WGeSi (I4mm), (110) surface, 11.5 Å film | GGA-PBEsol | work function: 4.41 eV